Calculated properties

We ran r²SCAN+rVV10 on NiCuIn4 (space group P4/mmm, No. 123) (lattice parameters set to NiAgIn4 values) and found that its electronic density of states near the Fermi level (within about 0.2 eV) is 0.374 states/eV per atom.

When NbGa (space group Cmcm) (-1.5% biaxial strain in the (010) plane) is calculated with r²SCAN (remark: doubtful: the average over energy may be far from the value at the Fermi level itself, and can even change the other way), the electronic density of states near the Fermi level (within about 0.2 eV) is 0.241 states/eV per atom.